{"formula": "trigonal Mg₄Ta₂O₉(0001) grown on cubic CdTe(111)B", "xc": "r2SCAN+rVV10 with HSE06 band edges", "band offset VBM(Mg₄Ta₂O₉) − VBM(CdTe) [eV]": -2.90, "band offset CBM(Mg₄Ta₂O₉) − CBM(CdTe) [eV]": 1.70}
{"formula": "Im-3m Li(100) on Fm-3m ThP(100)", "xc": "r2SCAN+rVV10", "work per unit area to separate the interface into two free surfaces [J/m²]": 0.935, "minimum interfacial distance [angstrom]": 2.35, "work function of Li minus that of ThP [eV]": 0.179}
{"formula": "t-HfO₂(100)/tetragonal CuAlS₂(110) interface", "xc": "r2SCAN+rVV10", "work per unit area to separate the interface into two free surfaces [J/m²]": 1.93, "minimum interfacial distance [angstrom]": 1.82, "potential step due to the interface dipole [eV]": -2.66}
{"formula": "GaN covered by a-P₀.₆Al₀.₄O₂.₁", "xc": "r2SCAN with hybrid band edges", "remark": "a learned potential made the glass; this method failed a lab check: barrier for electrons", "ΔEc (barrier for electrons) [eV]": 3.72}
{"formula": "P-421c Pd4Se(100) on P-4m2 Ga2AsP(100) [zincblende (110)]", "xc": "r2SCAN+rVV10 with HSE06 band edges", "remark": "this method failed a lab check: a barrier's change between two metals on one substrate", "barrier height ΦBn [eV]": 1.06, "barrier height ΦBp [eV]": 0.698}
{"formula": "orthorhombic V₂B₃(111)/orthorhombic YSi(010) interface", "xc": "r2SCAN+rVV10", "work per unit area to separate the interface into two free surfaces [J/m²]": 2.43, "minimum interfacial distance [angstrom]": 2.34, "work function of V₂B₃ minus that of YSi [eV]": 2.38}
{"formula": "F-43m InSb(100) on Fm-3m Xe(100)", "xc": "r2SCAN+rVV10 with HSE06 band edges", "band offset VBM(InSb) − VBM(Xe) [eV]": 3.58, "band offset CBM(InSb) − CBM(Xe) [eV]": -3.30}
{"formula": "MoCu₂S₄ homobilayer", "xc": "r2SCAN+rVV10", "normal stiffness Kn [GPa/nm]": 53.8, "shear stiffness [GPa/nm]": 18.4, "vertical gap between the layers' outermost atomic centres [angstrom]": 2.61}
{"formula": "rhombohedral Ga₃O₇P", "sg": "R3m", "xc": "r2SCAN meta-GGA", "calculated density [g cm⁻³]": 4.81, "decomposition energy ΔEd (compound minus competing phases) [meV per atom]": -2, "cohesive energy [eV atom⁻¹]": 5.10, "lab value": "density = 4.843 g/cm³ (trigonal, calculated from X-ray cell)"}
{"formula": "orthorhombic Cd₄Te₃Se", "sg": "Pmm2", "xc": "derived from HSE06 and from an estimate of the branch point (r2SCAN+rVV10)", "shifted branch-point energy relative to the conduction band minimum [eV]": -0.281}
{"formula": "orthorhombic ScGe(111) contact to cubic ScPtSb(110)", "xc": "r2SCAN+rVV10 with HSE06 band edges", "remark": "this method failed a lab check: a barrier's change between two metals on one substrate", "barrier height ΦBn [eV]": 0.771, "barrier height ΦBp [eV]": 0.00611}
{"formula": "cubic SrSi₂", "xc": "r2SCAN meta-GGA", "work of adhesion Wad on Al(111) (r2SCAN) [J/m²]": 1.00}